Formula  Symmetry  Case  Method  Remark  Result
TaWMo2  Immm  -  DFT (PBEsol)  -  DOS near E<sub>F</sub> (about ±0.2 eV) 0.417 states/eV per atom; Fermi velocity averaged over the Fermi surface 7.692 10⁵ m/s; Voigt–Reuss–Hill shear modulus 122.5 GPa; Hill-averaged Young's modulus 319.8 GPa; polycrystalline Poisson's ratio ν (Hill average) 0.305; aggregate compressional wave velocity V<sub>P</sub> 5.484 km/s
orthorhombic BaPdZn<sub>2</sub>(001) surface  Cmcm, no. 63  thickness t = 3.8 Å  hybrid DFT (HSE06)  -  DOS near E<sub>F</sub> (about ±0.2 eV) 0.202 states/eV per atom
monoclinic Y<sub>3</sub>Sc<sub>7</sub>(100) surface  C2/m, no. 12  thickness t = 8.3 Å  HISS  -  DOS near E<sub>F</sub> (about ±0.2 eV) 1.549 states/eV per atom
tetragonal Rb<sub>2</sub>NaHgF<sub>6</sub>(100) surface  I4/m, no. 87  thickness t = 6.1 Å  vdW-DF3-opt2  -  DOS near E<sub>F</sub> (about ±0.2 eV) 1.135 states/eV per atom
rhombohedral WPt<sub>5</sub>(10-10) surface  R32, no. 155  thickness t = 8.3 Å  hybrid DFT (HSE06)  -  DOS near E<sub>F</sub> (about ±0.2 eV) 0.523 states/eV per atom
monoclinic Au<sub>2</sub>CuSn<sub>4</sub>  C2/m, no. 12  -  HSE12  -  DOS near E<sub>F</sub> (about ±0.2 eV) 0.275 states/eV per atom
BaPtAl2  R3m  (11-20) surface, 8.7 Å film  hybrid DFT (HSE06)  doubtful  DOS near E<sub>F</sub> (about ±0.2 eV) 0.421 states/eV per atom
V4GeSiN2  P-6m2  (11-20) surface, 7.3 Å film  DFT-LDA  -  DOS near E<sub>F</sub> (about ±0.2 eV) 0.866 states/eV per atom
hexagonal CaLaPt<sub>4</sub>In<sub>2</sub>(11-20) surface  P-6m2, no. 187  thickness t = 11.5 Å  HISS  -  DOS near E<sub>F</sub> (about ±0.2 eV) 0.349 states/eV per atom
Cr4ZnC2P  P-6m2  (11-20) surface, 5.7 Å film  HISS  -  DOS near E<sub>F</sub> (about ±0.2 eV) 0.180 states/eV per atom; spin polarization near E<sub>F</sub> 33.91 %; max. atomic spin moment m<sub>s</sub> 2.900 Bohr magnetons
hexagonal MgYbGa<sub>4</sub>(11-20) surface  P-6m2, no. 187  thickness t = 10.9 Å  r2SCAN+SOC  -  DOS near E<sub>F</sub> (about ±0.2 eV) 1.327 states/eV per atom
monoclinic La<sub>2</sub>CoAg  P2<sub>1</sub>/m, no. 11  -  hybrid DFT (HSE06)  -  DOS near E<sub>F</sub> (about ±0.2 eV) 0.547 states/eV per atom